Simulation summary

| crystal | system | functional | remark | quadrupole coupling C_Q of ⁷¹Ga [MHz] |
|---|---|---|---|---|
| amorphous phase of InGaZnO4 (270 K/ps quench) | Ga atom (bonded to 5 O at 1.81 to 2.14 Å), no defects, quench #5 | LAK on r2SCAN geometries | such values missed their lab check; a learned potential made the glass | -24.7 |